{"compound": "Au2ScYGe2 (11-20) surface", "space_group": "P3m1, No. 156", "system": "thickness t = 4.4 Å", "method": "DFT-r2SCAN", "vacuum work function [eV]": 4.2}
{"compound": "Al12Re (001) surface", "space_group": "Im-3, No. 204", "system": "thickness t = 3.7 Å", "method": "DFT-PBEsol", "vacuum work function [eV]": 4.2}
{"compound": "Sn2Hg4SiGeAs8", "space_group": "Amm2, No. 38", "method": "DFT-r2SCAN", "volume [Å3/atom]": 27}
{"compound": "Cd5Au3", "space_group": "C2/c, No. 15", "system": "Zn-on-Cd substitution (6-fold site), 1/20 substitution", "method": "optPBE-vdW", "ΔE_sub [eV]": -0.1}